Within r2SCAN with spin–orbit coupling, p-type carriers in corundum-type Ta2Mg4O9 is found to have an absolute Seebeck coefficient S(T = 300 K) at doping level N = 1e+18 cm⁻³ of 708 μV/K, an absolute Seebeck coefficient S(T = 300 K) at doping level N = 1e+19 cm⁻³ of 510 μV/K, an absolute Seebeck coefficient S(T = 300 K) at doping level N = 1e+20 cm⁻³ of 319 μV/K and an absolute Seebeck coefficient S(T = 300 K) at doping level N = 1e+21 cm⁻³ of 155 μV/K. CB electrons in ZrBa2GeO6 (No. 225) was studied in HSE06 with spin–orbit coupling, where its absolute Seebeck coefficient S(T = 300 K) at doping level N = 1e+18 cm⁻³ equals -528 μV/K, its absolute Seebeck coefficient S(T = 300 K) at doping level N = 1e+19 cm⁻³ equals -335 μV/K, its absolute Seebeck coefficient S(T = 300 K) at doping level N = 1e+20 cm⁻³ equals -174 μV/K and its absolute Seebeck coefficient S(T = 300 K) at doping level N = 1e+21 cm⁻³ equals -71 μV/K.